DFT results

antiperovskite Ba3SnO [Pm-3m]; r2SCAN+rVV10; ρ 5.64 g cm⁻³; energy relative to the most stable decomposition products -69 meV atom⁻¹; E_coh 4.25 eV/atom; DOS(EF) 0.02 per eV per atom
Cs3BiTe3 [P213, cubic]; r2SCAN+rVV10; ρ 4.78 g cm⁻³; energy relative to the most stable decomposition products -22 meV atom⁻¹; E_coh 2.76 eV/atom
HfTa2Sn3 [Fmmm, orthorhombic]; DFT-r2SCAN; formation enthalpy -0.14 eV/atom
Lu2NiO4 [Pbca]; r2SCAN+U; formation enthalpy -3.09 eV/atom
YAl3O6 [C2/c, monoclinic]; DFT-r2SCAN; formation enthalpy -3.45 eV/atom
Ti2WO6 [P21/m, monoclinic]; r2SCAN+U; V/N 13.3 A^3/atom
ZnGeO2 [Pca21, orthorhombic]; DFT-r2SCAN; formation enthalpy -1.45 eV/atom
AgBi2SbO6 [R-3m, rhombohedral]; r2SCAN+rVV10; V/N 16.5 A^3/atom
W4Si3 [I4/mcm, tetragonal]; DFT-r2SCAN; net magnetization 0.00 μB/atom
YPdGe [Pmmn, orthorhombic]; DFT-r2SCAN; computed bandgap 0.00 eV
NiCoO3 [Fddd, orthorhombic]; r2SCAN+U; formation enthalpy -1.00 eV/atom
SrMn3O4 [P21, monoclinic]; r2SCAN+U; V/N 13.7 A^3/atom
Sc5Ge2 [Pmc21]; DFT-r2SCAN; V/N 21.8 A^3/atom
Rh2GeS5 [C2, monoclinic]; r2SCAN+rVV10; V/N 19.3 A^3/atom
rock-salt lead polonide; r2SCAN+rVV10; elastic shear modulus 25 GPa; modulus of elasticity 63 GPa
calcium metaborate-I; DD-r2SCANH; computed bandgap 9.25 eV
BaOs2O6 [P-31m]; DFT-r2SCAN; formation enthalpy -1.67 eV/atom
MnNbS2 [R3m]; r2SCAN+rVV10 (remark: the magnetic order is undecided); net magnetization 0.00 μB/atom
LiMnF4 [C2/m, monoclinic]; r2SCAN+U (remark: the crystal is unstable); F2 release energy 4.75 eV per molecule
ScMoO4F [Pnma, orthorhombic]; DFT-HSE06; formation enthalpy -2.86 eV/atom
Fe11Si5 [Pm-3m, cubic]; DFT-r2SCAN (remark: the magnetic order is undecided); net magnetization 0.99 μB/atom
BaHfAg4 [Pmma, orthorhombic]; DFT-r2SCAN; V/N 23.7 A^3/atom
Y2Sc3Ni3 [Cmcm, orthorhombic]; DFT-r2SCAN; ρ 4.97 g cm⁻³; energy relative to the most stable decomposition products 56 meV atom⁻¹; E_coh 4.58 eV/atom; DOS(EF) 0.97 per eV per atom
Sc4BN5 [Ama2]; DFT-r2SCAN; net magnetization 0.00 μB/atom